Compound & Case & Method & Remark & Reaction entropy at 298 K and 1 bar [J/(mol K)] & Zero-point contribution to the reaction enthalpy [kJ/mol] \\
\hline
homogeneous gas reaction WO$_2$Cl$_2$ + Si$_2$H$_6$ → W(SiH$_3$O)$_2$Cl$_2$ (addition route) & - & ωB97X-D3(BJ) & - & -122.5 & 8.1 \\
homogeneous gas reaction of RuO$_4$ with CO yielding RuO$_3$ and CO$_2$ by transfer of an oxygen atom & - & ωB97X-D3(BJ) & - & 15.9 & 4.4 \\
gas-phase reaction HfCp2Cl2 + C6H5OH → Hf(OC6H5)CpCl2 + CpH & second reactant: a molecular model of a phenolic hydroxyl; surface modeled: an oxidised carbon mask, or a resist & ωB97X-D3(BJ) & - & 14.6 & -7.4 \\
IrF$_6$ + BCl$_3$ → IrClF$_5$ + BCl$_2$F (gas-phase ligand exchange) & - & ωB97X-D3(BJ) & - & 24.8 & 0.6 \\
gas-phase reaction Si(CH3)3(NHSi(CH3)3) + cyclo[NHSiH2NHSiH2] → Si(CH3)3(cyclo[NSiH2NHSiH2]) + Si(CH3)3(NH2) & second reactant: a molecular model of a silazane ring of two Si; surface modeled: silicon nitride & ωB97X-D3(BJ) & a structure keeps a stray imaginary mode & 31.6 & -0.4 \\
the gas-phase abstraction SiHCl3 + SiH3 → SiHCl2 + SiH3Cl & - & ωB97X-D3(BJ) & - & 16.3 & 5.2 \\
gas-phase reaction Si(CH3)3(OCH3) + cyclo[CH2SiH2CH2SiH2] → Si(CH3)3(CH2SiH2CH2SiH2OCH3) & second reactant: a molecular model of a carbosilane ring of two Si; surface modeled: a low-k organosilicate & ωB97X-D3(BJ) & - & -162.7 & 7.9 \\
the gas-phase abstraction Rh(acac)(cod) + H → Rh(CH3C(O)CHC(CH2)O)(cod) + H2 & acac: acetylacetonate, cod: 1,5-cyclooctadiene & ωB97X-D3(BJ) & - & 18.6 & -8.6 \\